At the LDA on r2SCAN+rVV10 geometries level, a slab model of the tetragonal Hf0.5Zr0.5O2 (112) surface (P42/nmc, free-standing, 8 cation layers) (orientation given in the axes of a 3.6 × 3.6 × 5.2 Å cell, Hf planes alternating with Zr planes, 3 HF per surface, in-plane cell area 37 Å²) (remark: not checked against measurements; it may have no barrier to the lower form; sensitive to the arrangement of H; only metastable) shows a magnitude of the difference between its faces' vacuum levels of 0.00 eV.